Calculated properties

## orthorhombic GeIrPdSi (space group Pmn2$_{1}$)
optB86b-vdW results
heat of formation: -0.5 eV/atom

## trigonal C$_{3}$GeSi$_{2}$ (space group P3m1)
MACE-MPA-0 (machine-learned potential) results
heat of formation: 0.0 eV/atom

## monoclinic GeSi$_{5}$W$_{3}$ (space group C2)
r²SCAN results
heat of formation: -0.1 eV/atom

## TaNbMo4 (space group P-3m1)
rSCAN results
remark: doubtful: it includes the strain energy of another functional's geometry
heat of formation: -0.1 eV/atom

## trigonal Au$_{9}$Hf$_{2}$Ti (space group P-3m1)
GGA-PBEsol results
heat of formation: -0.2 eV/atom

## tetragonal IrRuSi$_{2}$Y (space group I-4m2)
PET-OMat-S (machine-learned potential) results
heat of formation: -1.0 eV/atom

## Ag3CuPd2Sn2 (space group Amm2)
DFT-LDA results
remark: doubtful: it includes the strain energy of another functional's geometry
heat of formation: -0.1 eV/atom

## NiSnSeS2 (space group C2/m)
r²SCAN+rVV10 results
heat of formation: -0.4 eV/atom

## In6GaAs7 (space group R3m)
PET-MAD-S 1.6 (machine-learned potential) results
heat of formation: -0.4 eV/atom

## orthorhombic AlPtZn$_{2}$ (space group Pmmn)
GGA-PBEsol results
heat of formation: -0.5 eV/atom

## tetragonal AlLaZn$_{3}$ (space group I4mm)
rMS-RPBEl results
heat of formation: -0.4 eV/atom

## cubic OY$_{3}$Zr (space group Pm-3m)
r²SCAN results
heat of formation: -1.2 eV/atom

## trigonal BiFO (space group P3m1)
SevenNet-l3i5+D3(BJ) (machine-learned potential) results
heat of formation: -1.6 eV/atom

## monoclinic P$_{2}$V (space group C2/m)
vdW-DF results
remark: doubtful: it includes the strain energy of another functional's geometry
heat of formation: -0.5 eV/atom

## Pt4NbW3 (space group I4/mmm)
r²SCAN results
heat of formation: -0.3 eV/atom

## W3Cr (space group Fm-3m)
AM05 results
heat of formation: 0.1 eV/atom